a free-standing (001) film of 6 cation layers cut from non-polar orthorhombic (Pbcn) ZrO2, indexed on a 5.0 × 5.6 × 5.2 Å cell, with 1 H2O taken up on each face per 28 Å² cell
functional: r²SCAN+rVV10
remark: not checked against measurements
polymorph energy of the bulk from which the slab was cut, measured from the monoclinic (P21/c) bulk: 142.5 meV per cation

free-standing (011) slab of polar orthorhombic (Pca21) Hf0.5Zr0.5O2 with 8 cation layers, c as the polar axis, Hf layers alternating with Zr layers, each surface carrying 1 adsorbed HCl per 37 Å²
functional: PBEsol on r²SCAN+rVV10 geometries
remark: not checked against measurements
polymorph energy of the bulk from which the slab was cut, measured from the monoclinic (P21/c) bulk: 55.2 meV per cation